Calculated properties

* Ga₃In₄As₆Sb [R3m]: LDA calculated band-gap energy 0.00 eV
* NiPtBa₂S₆ [Fm3̄m], at 3 GPa: PBEsol calculated band-gap energy 0.00 eV